First-principles data

[DFT-r2SCAN] interstitial B at the metastable form of the coincidence interface of Al-terminated θ-CuAl2(001) with Ta-terminated WC-type TaN(0001), most favorable segregation site, 1 solute per 1.08 nm², supercell with 3:15 surface cells, rotation angle 15°, in-plane strains in TaN of 0.1% and -3.7% (remark: an idealized interface, with no sites tried inside the TaN; the clean interface may be only metastable): shortest B-Cu distance from the solute = 2.07 Å, shortest B-Al distance from the solute = 2.30 Å, shortest B-Ta distance from the solute = 2.33 Å, Voronoi volume of the B solute = 10.6 Å³